Compound  Space group  Case  Method  Remark  Result
PdAuSn$_{6}$Sb$_{2}$  -  (100) film, film thickness ~12 Å, plane indexed on the ordered lattice, Bi replacing the outermost Sn atoms  r2SCAN  -  calculated band gap 0.00 eV
Ti$_{2}$Te(001) slab  C2/m  t$_{film}$ = 9.4 Å  r2SCAN  doubtful: the average over energy may be far from the value at the Fermi level itself, and can even change the other way  density of states within about 0.2 eV of the Fermi level 1.043 states/eV per atom